DFT results

Task: estimate the DD-PBE0 on HSE06 geometries result for the Ca–N complex (Ca_Y–N_O) in bixbyite Y₂O₃ (charge +1, spin 1/2, on the Y site with 6 O at a mean 2.28 Å, about C1 symmetry).
Answer: net spin magnetization summed over all Ca sites 0.02 electrons, net spin magnetization summed over all N sites 0.72 electrons, net spin magnetization summed over all O sites 0.24 electrons and net spin magnetization summed over all Y sites 0.02 electrons

Task: estimate the DD-PBE0 on HSE06 geometries result for Ca on Hf's site next to S on O's site in monoclinic HfO2 (P21/c) (charge -1, spin 1/2, on the O site with 3 Hf at a mean 2.08 Å, about C1 symmetry) (remark: this charge is never the stable one).
Answer: net spin magnetization summed over all Ca sites 0.02 electrons, net spin magnetization summed over all Hf sites 0.00 electrons, net spin magnetization summed over all O sites 0.40 electrons and net spin magnetization summed over all S sites 0.58 electrons